At the r2SCAN shifted to the HSE06 gap level, BiGaCrO6 in P42nm shows an ordinary refractive index at 589 nm of 2.59 and a real part of the refractive index for E ∥ c at 589 nm of 2.70.
According to r2SCAN shifted to the HSE06 gap, LaHoS3 in P21/m has a RI at 589 nm (close to the ab-plane normal) of 2.74, a refractive index for 589 nm light polarised parallel to the b-axis of 2.75 and a refractive index at 589 nm in a direction 6° from the a axis of 2.77.
At the r2SCAN+rVV10 shifted to the HSE06 gap level, SnGe2As3 in C2/m shows a refractive index at 589 nm in a direction 7° from the a axis of 4.15, a refractive index for 589 nm light polarised parallel to the b-axis of 4.40 and a RI at 589 nm (close to the ab-plane normal) of 4.70.
At the r2SCAN+U shifted to the HSE06 gap level, YMnCrO5 in P21/c shows a RI at 589 nm (close to the ab-plane normal) of 2.46, a refractive index for 589 nm light polarised parallel to the b-axis of 2.46 and a refractive index at 589 nm in a direction 7° from the a axis of 3.37.